{"formula": "CaHf3N4 (calcium hafnium nitride)", "sg": "P63/mmc, no. 194", "case": "substitutional Na impurity at the Ca site (Na_Ca), site fraction 1/6", "xc": "GGA-PBEsol", "DOS near E_F (about ±0.4 eV) [states/eV per atom]": 0.224}
{"formula": "intermetallic Sr2Ca2MgIn3", "sg": "R3m, no. 160", "xc": "mBEEF", "DOS near E_F (about ±0.4 eV) [states/eV per atom]": 0.532}
{"formula": "intermetallic RhCo2Al4", "sg": "R-3m, no. 166", "xc": "optB88-vdW", "DOS near E_F (about ±0.4 eV) [states/eV per atom]": 0.574}
{"formula": "Hf4VC5 (hafnium vanadium carbide)", "sg": "I4/mmm, no. 139", "case": "neutral vanadium-on-Hf antisite (site 1 of 2), supercell size: 50 atoms", "xc": "GGA-PBEsol", "DOS near E_F (about ±0.4 eV) [states/eV per atom]": 0.264}
{"formula": "Sr2Zn4Ga3Ge (strontium zinc gallium germanide)", "sg": "C222, no. 21", "case": "neutral Ga-on-Zn antisite (Ga_Zn) (site 3 of 3), supercell size: 30 atoms", "xc": "GGA-PBEsol", "DOS near E_F (about ±0.4 eV) [states/eV per atom]": 0.333}
{"formula": "SrAu3Ag2", "sg": "P6/mmm", "case": "neutral Ag-on-Au antisite, 36-atom cell", "xc": "rev-vdW-DF2", "DOS near E_F (about ±0.4 eV) [states/eV per atom]": 0.389}
{"formula": "intermetallic NiCuAl2", "sg": "Fm-3m, no. 225", "case": "substitutional Zn impurity at the Cu site (Zn_Cu), site fraction 1/8", "xc": "SG4", "DOS near E_F (about ±0.4 eV) [states/eV per atom]": 0.231}
{"formula": "intermetallic ScPt7", "sg": "Fm-3m, no. 225", "case": "substitutional Ni impurity at the Pt site (Ni_Pt) (next to 10 Pt and 2 Sc), site fraction 1/28", "xc": "rMS-RPBEl", "DOS near E_F (about ±0.4 eV) [states/eV per atom]": 0.964}
{"formula": "AlB2-type manganese diboride", "case": "yttrium-for-manganese substitution, 1 in 8", "xc": "HSEsol", "DOS near E_F (about ±0.4 eV) [states/eV per atom]": 0.136, "spin polarisation in the vicinity of the Fermi level [%]": 7.36, "cell spin magnetic moment [μB]": 2.515, "largest local spin magnetic moment μ_spin [μB]": 3.893}
{"formula": "YbCu2", "sg": "P63/mmc", "xc": "r²SCAN", "remark": "doubtful: the average over energy may be far from the value at the Fermi level itself, and can even change the other way", "DOS near E_F (about ±0.4 eV) [states/eV per atom]": 2.753}
{"formula": "Zr3NiO (zirconium nickel oxide)", "sg": "Cmcm, no. 63", "case": "substitutional Si impurity at the Ni site (Si_Ni), site fraction 1/6", "xc": "r²SCAN", "DOS near E_F (about ±0.4 eV) [states/eV per atom]": 0.674}
{"formula": "intermetallic Pt5Ni3Cu8", "sg": "C2/m, no. 12", "xc": "optB88-vdW", "DOS near E_F (about ±0.4 eV) [states/eV per atom]": 0.767}
{"formula": "intermetallic Sc3Cu7Zn2", "sg": "C2/m, no. 12", "xc": "GGA-PBEsol", "DOS near E_F (about ±0.4 eV) [states/eV per atom]": 0.669}
{"formula": "Nb2W3Si3C8", "sg": "P3m1", "xc": "r²SCAN+SOC", "DOS near E_F (about ±0.4 eV) [states/eV per atom]": 0.436}
{"formula": "FePd6In", "sg": "P4/mmm", "case": "Ru substituting for Fe, 1 in 4", "xc": "r²SCAN", "DOS near E_F (about ±0.4 eV) [states/eV per atom]": 0.646, "spin polarisation in the vicinity of the Fermi level [%]": -19.21, "cell spin magnetic moment [μB]": 17.11, "largest local spin magnetic moment μ_spin [μB]": 3.616}
{"formula": "intermetallic Ag3Al", "sg": "C2/c, no. 15", "case": "neutral Ag monovacancy (V_Ag) (next to 8 Ag and 4 Al), supercell size: 32 atoms", "xc": "HSE", "DOS near E_F (about ±0.4 eV) [states/eV per atom]": 0.263}
{"formula": "YbNi2B2C", "sg": "I4/mmm, no. 139", "xc": "HLE17", "DOS near E_F (about ±0.4 eV) [states/eV per atom]": 0.255}
{"formula": "tetragonal SrNbO3", "xc": "TM", "DOS near E_F (about ±0.4 eV) [states/eV per atom]": 0.283}
{"formula": "YOs2Si2 (yttrium osmium silicide)", "sg": "I4/mmm, no. 139", "case": "neutral Os-on-Si antisite (Os_Si), supercell size: 25 atoms", "xc": "GGA-PBEsol", "DOS near E_F (about ±0.4 eV) [states/eV per atom]": 0.596}
{"formula": "Ti4MnSe8 (titanium manganese selenide)", "sg": "I-4m2, no. 119", "case": "neutral interstitial H atom (H_i), supercell size: 26 atoms", "xc": "r²SCAN", "DOS near E_F (about ±0.4 eV) [states/eV per atom]": 0.415, "spin polarisation in the vicinity of the Fermi level [%]": 61.41, "cell spin magnetic moment [μB]": 12.98, "largest local spin magnetic moment μ_spin [μB]": 4.316}
{"formula": "1T-TaS2", "sg": "P-3m1", "case": "Hf substituting for Ta, 1 in 9", "xc": "HSE06+D3(BJ)", "DOS near E_F (about ±0.4 eV) [states/eV per atom]": 0.334}
{"formula": "intermetallic TiPdNi4", "sg": "F-43m, no. 216", "case": "neutral Ni monovacancy (V_Ni), supercell size: 24 atoms", "xc": "HSE12", "DOS near E_F (about ±0.4 eV) [states/eV per atom]": 0.289, "spin polarisation in the vicinity of the Fermi level [%]": 20.34, "cell spin magnetic moment [μB]": 8.388, "largest local spin magnetic moment μ_spin [μB]": 1.036}
{"formula": "CaIrP", "sg": "P213", "xc": "DFT-LDA", "DOS near E_F (about ±0.4 eV) [states/eV per atom]": 0.238}
{"formula": "ordered Sn0.1875Ge0.4375Si0.375", "sg": "Cm, no. 8", "xc": "GGA-PBEsol", "DOS near E_F (about ±0.4 eV) [states/eV per atom]": 0.082}